First-principles data

SrAl2TiO6 (space group R32, #155) by PBEsol -> computed min. direct gap 1.957 eV
HfMoSe2Te2 (space group P-6m2, #187) by rev-vdW-DF2 -> calculated density 7.650 g cm⁻³, avg. NN distance r_NN 2.710 Å, cell parameter a 3.597 Å, cell parameter along the c axis 13.32 Å, average distance from the Hf site to its 6 nearest neighbors 2.679 Å